With HSE06+D3(BJ), we obtain for C9H7Bi3 (P-1) (remark: doubtful: it includes the strain energy of another functional's geometry) a formation energy of 0.5 eV atom⁻¹. Calculations on Mn2YLaCSi2 (Cm) with r2SCAN meta-GGA yield a formation energy of -0.5 eV atom⁻¹.